Simulation summary

r²SCAN run on MgZrWO6 in P42nm (remark: signs depend on the cell's orientation) finished: Pockels tensor component r33 = -8.56 pm/V, Pockels tensor component r51 = 2.28 pm/V, Pockels tensor component r13 = 2.10 pm/V